TaNb2ReS8 (Imm2, orthorhombic), neutral rhenium-on-sulfur antisite defect (site 2 of 4), 24 atoms/cell | DFT (r2SCAN) | density of electronic states g(E) within roughly 0.4 eV on either side of the Fermi level 0.314 states/eV per atom
Ca2Ni3AlSi4 (P-4m2), tin at the aluminum position (Sn_Al), 1 out of 4 | DFT (PBEsol) | density of electronic states g(E) within roughly 0.4 eV on either side of the Fermi level 0.397 states/eV per atom